RPBE//rev-vdW-DF2 run on CH3C(CH3)O(a) → CH3CCH3(a) + O(a) on TiN(100)-N/Ti finished: activation barrier from the adsorbed reactant = 0.70 eV, energy of the transition state relative to the gas-phase reactant = 0.72 eV
r2SCAN + T-matrix and Boltzmann transport run on α-Ga2O3 (#167), point defect Fe_i, charge state +2, 4 unpaired electrons, free-carrier scattering neglected, directionally averaged (remark: this method missed its lab check on dopants that give free carriers; the defect's scattering is probably a little low; leaves out scattering by the defect's spin or reorientation) finished: threshold defect concentration (lowering the lattice thermal conductivity at 300 K by 10%) = 2.9e+19 cm⁻³, threshold defect concentration (lowering the lattice thermal conductivity at 300 K by 50%) = 5.3e+20 cm⁻³
r2SCAN+rVV10 run on Pt/1H-MoTe2 free-standing monolayer with one Te2 double vacancy, both Te atoms of a column removed (one Pt atom), activated state for permeation through the membrane finished: distance from the sheet's mid-plane = 1.46 Å, Bader charge of Pt = -0.75 e, Hirshfeld moment of Pt = 0.05 μB, net spin moment = 0 μB, shortest Pt-Mo distance = 2.54 Å, deformation energy of the sheet = 1.72 eV
DFT (LDA) run on wurtzite GaN alloyed with Mg and Hf at 25% and 25% of the cation sites, respectively, cell and ions relaxed to zero stress, single Ga24Mg12Hf12N48 SQS cell (remark: the same calculation in r2SCAN+rVV10 missed its lab check) finished: optical permittivity perpendicular to c = 6.02, optical permittivity along c = 6.28
ωB97M(2)//PBE0-D3(BJ) run on gas-phase reaction CH2CHNCH2 → CH2CNCH2 + H (remark: not checked against measurements) finished: reaction enthalpy at 298 K = 407.7 kJ/mol
DFT-r2SCAN run on amorphous In-Zn oxide (In:Zn = 1:3), Zn atom (bonded to 4 O; 3.12 Å from the defect) at an O vacancy (charge +2; the missing O was bonded to 1 In and 3 Zn; nearest metals Zn at 1.7 Å, In at 2.0 Å, Zn at 2.6 Å, Zn at 3.1 Å and Zn at 3.2 Å) (remark: such values missed their lab check; a learned potential made the glass) finished: quadrupole coupling C_Q of ⁶⁷Zn = -17.6 MHz, field-gradient asymmetry η = 0.42
harmonic transition-state theory on r2SCAN+rVV10//rev-vdW-DF2 run on CH3* + OH* formation from CH3OH* on the (10-11) plane of ε-TaN with a terminating N layer (remark: the same calculation in rev-vdW-DF2 missed its lab check on barriers) finished: log10 of the forward rate constant in s⁻¹ (200 °C) = 3.7, log10 of the forward rate constant in s⁻¹ (300 °C) = 5.4, log10 of the forward rate constant in s⁻¹ (400 °C) = 6.6, log10 of the backward rate constant in s⁻¹ (300 °C, per site at unit coverages) = -15.9, log10 of the reaction probability per collision from the gas (300 °C) = 0.0
rev-vdW-DF2//r2SCAN+rVV10 run on bare Mo(110) surface, reaction HCOOH → CHO2* + H* (by C-H scission), 1.12 nm² supercell (remark: r2SCAN+rVV10 missed its lab check on barriers) finished: activation barrier (from the adsorbed state) = 0.41 eV, transition-state energy (relative to the separated reactants) = -1.28 eV
optB88-vdW//r2SCAN+rVV10 run on bare W(110) surface, reaction HfCp(NMe2)3 → Hf(C5H5)(NMe2)2* + NMe2* (HfCp(NMe2)3 = (cyclopentadienyl)tris(dimethylamido)hafnium) at a full inhibitor layer of diethyl sulfide (bound by Et2S → C2H5S* + C2H5*; 2.7 per nm²), 1.48 nm² supercell (remark: not checked against measurements; from a constrained structure, not a true saddle; the inhibitors move aside, over an unknown barrier) finished: transition-state energy (relative to the separated reactants) = 1.93 eV, activation barrier (from the adsorbed state) = 2.86 eV, shift of the transition-state energy by the inhibitor (inhibited less uninhibited surface, each at its best site) = 4.16 eV
DD-PBE0 run on missing oxygen atom in amorphous In-Zn oxide with an In-to-Zn atomic ratio of 2:1, 168-atom cell, configuration 5, Fermi energy at the conduction band edge, ½O2 reference (remark: a learned potential made the glass; not checked against measurements; corrected for the glass's own relaxation) finished: formation energy at the most stable site (charge +2) = 1.85 eV
r2SCAN-D4/SMD//B3LYP-D4 run on aqueous cleavage of the Si-Si bond of SiH2(OH)-SiH2PH2 (a cluster model of phosphorus-doped silicon) by HF, plus 3 explicit H2O, etchant conc. 1 M, proceeding associatively (remark: this method missed its lab check) finished: Gibbs energy barrier at 25 °C (largest rise from the reactants or any minimum reached first) = 83.4 kJ/mol, log10 of the Eyring rate per bond in s⁻¹ (25 °C, 1 mol/L of etchant) = -1.8
rev-vdW-DF2 run on cyclo[C(CH2CH3)(O)CCCHCH](ads) + O(ads) → cyclo[C(CH2CH3)(O)CCCCH](ads) + OH(ads) on Ru(10-15) (remark: not checked against measurements) finished: reaction energy (each species adsorbed separately) = 0.43 eV